Within DFT-r2SCAN, (10-10) cleavage through a layer of substitutional Si on N sites in AlN (aluminium nitride) (P63mc) (wurtzite, 1.62 Si atoms/nm² (1 per 4 primitive surface cells), charge-neutral supercell, cleaved across an interlayer spacing of 1.79 Å, both faces terminated by Al and N) (remark: not checked against measurements; may depend on the slab's thickness) is found to have a change in the relaxed work of separation per Si atom (its segregation energy from the crystal to the new surface, negative if it embrittles) of -5.11 eV, a relative change in the relaxed work of separation (from the pure crystal's) of -27.4 % and a relaxed work of separation (both faces together) of 3.52 J/m².